DFT results

## hydroxylated anatase TiO2(001) surface with a terminal OH density of 4.7 nm⁻², reaction (O)2Ti(NMe2)2* + H2O → (O)2Ti(NMe2)(OH)* + HNMe2 (co-reactant's ligand exchange; following O-H* + Ti(NMe2)4 → O-Ti(NMe2)3* + HNMe2 and then O-H* + O-Ti(NMe2)3* → (O)2Ti(NMe2)2* + HNMe2; the grafted Ti is bonded to two O of the surface), 1.28 nm² cell
r2SCAN+rVV10 results
remark: the starting fragment isn't quite the equation's
new Ti-O bond length in the product: 1.80 angstrom
new H-O bond length in the product: 1.00 angstrom